Task: estimate the HISS result for substitutional Cd on the Ga site (Cd(Ga)) in triclinic GaS₂ [P-1] (substitution level 1/12).
Answer: computed widest band gap in the vicinity of the Fermi level 1.465 eV, computed HOMO-LUMO energy gap ΔEHL 1.050 eV, total spin moment per cell 1 Bohr magnetons and max. atomic spin moment ms 0.269 Bohr magnetons

Q: What does HSE06 give for substitutional Cl on the S site (Cl(S)) (site 2 of 2) in monoclinic Cd₃Zn₃S₂Se₄ [Cm] (substitution level 1/6)?
A: The computed widest band gap in the vicinity of the Fermi level is 1.816 eV and the computed HOMO-LUMO energy gap ΔEHL is 0.000 eV.